formula & symmetry & functional & calculated band gap [eV] \\
\hline
C10H14O4Pd & P21/c & hybrid DFT (HSE06) & 3.8 \\